DFT results

With r2SCAN, we obtain for molybdenum digermanide [P6$_2$22, hexagonal] an Im ε$_{inter}$ at ħω = 3 eV of 22 and an Im ε$_{inter}$ at ħω = 5 eV of 18.

Calculations on SrIr2CuGa4 [R-3m] with r2SCAN yield an Im ε$_{inter}$ at ħω = 0.5 eV of 64, an Im ε$_{inter}$ at ħω = 0.75 eV of 44, an Im ε$_{inter}$ at ħω = 1 eV of 34, an Im ε$_{inter}$ at ħω = 1.25 eV of 26, an Im ε$_{inter}$ at ħω = 1.5 eV of 19 and an Im ε$_{inter}$ at ħω = 2 eV of 13.

Calculations on Bi$_2$Sn$_3$Te$_6$ [R3m, rhombohedral] with r2SCAN+rVV10 yield an Im ε$_{inter}$ at ħω = 3 eV of 15 and an Im ε$_{inter}$ at ħω = 5 eV of 4.4.

Calculations on ZrTiNi$_2$ [Amm2, orthorhombic] with r2SCAN yield an Im ε$_{inter}$ at ħω = 3 eV of 18 and an Im ε$_{inter}$ at ħω = 5 eV of 9.0.

Calculations on La$_5$MgS$_8$ [I$\bar{4}$, tetragonal] with r2SCAN yield an Im ε$_{inter}$ at ħω = 3 eV of 1.7 and an Im ε$_{inter}$ at ħω = 5 eV of 9.3.

Calculations on PdCu$_5$Au$_6$ [Immm, orthorhombic] with r2SCAN yield an Im ε$_{inter}$ at ħω = 3 eV of 8.0 and an Im ε$_{inter}$ at ħω = 5 eV of 4.8.

Calculations on Pd$_6$Ge$_2$S [P$\bar{6}$2m, hexagonal] with r2SCAN yield an Im ε$_{inter}$ at ħω = 0.5 eV of 92, an Im ε$_{inter}$ at ħω = 0.75 eV of 38, an Im ε$_{inter}$ at ħω = 1 eV of 31, an Im ε$_{inter}$ at ħω = 1.25 eV of 27, an Im ε$_{inter}$ at ħω = 1.5 eV of 24 and an Im ε$_{inter}$ at ħω = 2 eV of 22.

Calculations on LaPt$_3$Si [P4mm, tetragonal] with r2SCAN yield an Im ε$_{inter}$ at ħω = 0.5 eV of 29, an Im ε$_{inter}$ at ħω = 0.75 eV of 36, an Im ε$_{inter}$ at ħω = 1 eV of 36, an Im ε$_{inter}$ at ħω = 1.25 eV of 31, an Im ε$_{inter}$ at ħω = 1.5 eV of 35 and an Im ε$_{inter}$ at ħω = 2 eV of 16.

Calculations on Ni$_2$IrGa$_3$ [P4/mmm, tetragonal] with r2SCAN yield an Im ε$_{inter}$ at ħω = 0.5 eV of 42, an Im ε$_{inter}$ at ħω = 0.75 eV of 17, an Im ε$_{inter}$ at ħω = 1 eV of 19, an Im ε$_{inter}$ at ħω = 1.25 eV of 18, an Im ε$_{inter}$ at ħω = 1.5 eV of 19 and an Im ε$_{inter}$ at ħω = 2 eV of 14.

With r2SCAN, we obtain for MgIr$_2$Ge [Cmcm, orthorhombic] an Im ε$_{inter}$ at ħω = 3 eV of 11 and an Im ε$_{inter}$ at ħω = 5 eV of 9.8.

With r2SCAN, we obtain for Sr$_4$YTi$_3$O$_{12}$ [Im$\bar{3}$m, cubic] an Im ε$_{inter}$ at ħω = 3 eV of 0.03 and an Im ε$_{inter}$ at ħω = 5 eV of 3.9.

Calculations on BaTiTe3 [C2221] with r2SCAN+rVV10 yield an Im ε$_{inter}$ at ħω = 0.5 eV of 4.6, an Im ε$_{inter}$ at ħω = 0.75 eV of 4.7, an Im ε$_{inter}$ at ħω = 1 eV of 8.1, an Im ε$_{inter}$ at ħω = 1.25 eV of 12, an Im ε$_{inter}$ at ħω = 1.5 eV of 13 and an Im ε$_{inter}$ at ħω = 2 eV of 9.0.